{"compound": "Ga3AsS3", "space_group": "Cmc21", "method": "r²SCAN+rVV10", "enthalpy of formation [eV atom⁻¹]": -0.7}
{"compound": "titanium niobium telluride TiNbTe4", "space_group": "P21/m", "method": "r²SCAN+D4", "enthalpy of formation [eV atom⁻¹]": -0.7}
{"compound": "GeSiSe3", "space_group": "C2/m", "method": "r²SCAN+D4", "enthalpy of formation [eV atom⁻¹]": -0.3}
{"compound": "PaON", "space_group": "Pnma", "method": "optB86b-vdW", "enthalpy of formation [eV atom⁻¹]": -2.9}
{"compound": "Mo3TeS5", "space_group": "Cmc21", "method": "r²SCAN+rVV10", "enthalpy of formation [eV atom⁻¹]": -0.9}
{"compound": "actinium hafnium oxide Ac2Hf2O7", "space_group": "Fd-3m", "method": "DFT (r2SCAN)", "enthalpy of formation [eV atom⁻¹]": -3.8}
{"compound": "cadmium vanadium oxide Cd2V2O7", "space_group": "I41md", "method": "r²SCAN+U", "enthalpy of formation [eV atom⁻¹]": -2.0}
{"compound": "AlGeAsO6", "space_group": "Pc", "method": "r²SCAN+rVV10", "enthalpy of formation [eV atom⁻¹]": -2.1}
{"compound": "LiCe2Os3", "space_group": "C2/m", "method": "DFT (r2SCAN)", "enthalpy of formation [eV atom⁻¹]": -0.1}
{"compound": "Mg2SeS", "space_group": "P-4m2", "method": "DFT (r2SCAN)", "enthalpy of formation [eV atom⁻¹]": -1.5}
{"compound": "calcium palladium tin oxide Ca23PdSn4O32", "space_group": "Cmmm", "method": "r²SCANh", "enthalpy of formation [eV atom⁻¹]": -2.9}
{"compound": "Li2GdScNb20O32", "space_group": "P1", "method": "hybrid DFT (HSE06)", "enthalpy of formation [eV atom⁻¹]": -2.4}